First-principles data

Q: What does PBEsol give for the (0 1 0) face of AuLiP2 (C2/m, no. 12) (4.8 Å film)?
A: The ionization energy is 4.61 eV.

Q: What does optB88-vdW give for a neutral Sn vacancy in ZrSnO3 (R-3, no. 148) (40-atom cell, from the pure elements) (remark: doubtful: it includes the strain energy of another functional's geometry)?
A: The E_form is 4.40 eV.

Q: What does optB88-vdW give for Pt2Ni3CuAl6 (Amm2)?
A: The density of states within about 0.4 eV of the Fermi energy is 0.315 states/eV per atom.

Q: What does r2SCAN-L give for a Hf-for-Pb substitution in rock salt PbSe (6.25% Hf) (remark: doubtful: the moment doesn't fit the electron count, so bands are partly filled on this k-mesh)?
A: The net μ_spin per cell is 1 μ_B and the maximum spin magnetic moment on a single atom is 0.131 μ_B.

Task: estimate the HSEsol result for As substituting for Se in a sheet of Ga4TeSeS2 (1 in 4) (remark: doubtful).
Answer: CBM depth below vacuum 5.15 eV

Task: estimate the LDA result for SnNi2Sr2Ge3 (Cm, no. 8) (remark: doubtful: it includes the strain energy of another functional's geometry).
Answer: ΔE_f -0.57 eV atom⁻¹

Q: What does HSE06 give for a thin (11-20)-oriented layer of Cu2RhBa (about 8 Å thick (on the ordered crystal's own axes), with Pd for the outermost Cu)?
A: The calculated band-gap energy is 0.00 eV.

Q: What does HSE06 give for a (001) film of Ni3Bi2Te2 (about 12 Å thick (on the ordered crystal's own axes), with Sb for the outermost Bi)?
A: The density of states within about 0.2 eV of the Fermi energy is 0.456 states/eV per atom.

Q: What does r2SCAN+rVV10 give for the (10-10) face of MnAgSe2 (P-3m1, no. 164) (6.5 Å film)?
A: The work function is 5.58 eV.

Q: What does HISS give for the (1 0 0) face of Co2Fe8Si (C2/m, no. 12) (13.7 Å film)?
A: The calculated band-gap energy is 0.00 eV.

Task: estimate the r2SCAN result for the (10-10) face of AuCs3O (P63/mmc, no. 194) (6.7 Å film).
Answer: ionization energy 2.90 eV

Q: What does r2SCAN give for the (11-20) face of ZnCsAs (P-6m2, no. 187) (10.6 Å film)?
A: The surface energy σ is 0.33 J/m².

Q: What does MACE-MPA-0 (machine-learned potential) give for Bi2MnZr3Sc3 (P-62m, no. 189)?
A: The bulk modulus is 63 GPa.

Task: estimate the optB88-vdW result for a neutral Sr vacancy (16-fold site) in Al7Zn2Sr3 (C2/m, no. 12) (36-atom cell, from the pure elements) (remark: doubtful: it includes the strain energy of another functional's geometry).
Answer: E_form 1.87 eV

Task: estimate the HSE06 result for Co2Ge (Pnma, no. 62) (remark: doubtful: it includes the strain energy of another functional's geometry).
Answer: ΔE_f -0.03 eV atom⁻¹

Task: estimate the PBEsol result for a (010) film of CrPt5 (about 12 Å thick).
Answer: lattice parameter a 3.854 Å, b-axis length 3.896 Å, mean nearest-neighbour distance 2.663 Å and geometric thickness (center to center of the outermost atoms) 9.506 Å